- RbCO (I4/mmm): DD-r2SCANH with spin-orbit coupling bandgap difference (lowest direct − fundamental, DD-r2SCANH) 0.02 eV
- MgGe2O5 (Cmcm): DD-r2SCANH with spin-orbit coupling bandgap difference (lowest direct − fundamental, DD-r2SCANH) 0.13 eV
- cristobalite-type BPO4 (I-4): DD-r2SCANH bandgap difference (lowest direct − fundamental, DD-r2SCANH) 0.26 eV
- SrHfO3 (Pnma): DD-r2SCANH with spin-orbit coupling bandgap difference (lowest direct − fundamental, DD-r2SCANH) 0.00 eV
- GaS (R-3m): DD-r2SCANH with spin-orbit coupling bandgap difference (lowest direct − fundamental, DD-r2SCANH) 0.19 eV
- Mg3Al2Se6 (R-3m): DD-r2SCANH with spin-orbit coupling bandgap difference (lowest direct − fundamental, DD-r2SCANH) 0.00 eV
- rock-salt BaO (Fm-3m): DD-r2SCANH with spin-orbit coupling bandgap difference (lowest direct − fundamental, DD-r2SCANH) 0.00 eV
- 3R β-CuSCN: DD-r2SCANH with spin-orbit coupling bandgap difference (lowest direct − fundamental, DD-r2SCANH) 0.54 eV
- orthorhombic Sr2Si: DD-r2SCANH with spin-orbit coupling bandgap difference (lowest direct − fundamental, DD-r2SCANH) 0.00 eV
- Te2O5 (P2_1): DD-r2SCANH with spin-orbit coupling bandgap difference (lowest direct − fundamental, DD-r2SCANH) 0.22 eV
- BiIrSe (P213): DD-r2SCANH with spin-orbit coupling bandgap difference (lowest direct − fundamental, DD-r2SCANH) 0.44 eV
- CuInSnSe4 (I-4): DD-r2SCANH with spin-orbit coupling bandgap difference (lowest direct − fundamental, DD-r2SCANH) 0.00 eV